Simulation summary

Task: estimate the harmonic transition-state theory on optB88-vdW//rev-vdW-DF2 result for the formation of Mo(C6H6)2* and NH3* from Mo(C6H6)2(NH3)* on the Mo/N-terminated (001) facet of β-phase Mo2N (remark: the same calculation in rev-vdW-DF2 missed its lab check on barriers; an adsorbate's ring lies on the surface, and has nearly left its metal; no saddle, as the path falls straight to the products).
Answer: log10 k_fwd (s⁻¹) at 200 °C -9.0, log10 k_fwd (s⁻¹) at 300 °C -4.7 and log10 k_fwd (s⁻¹) at 400 °C -1.7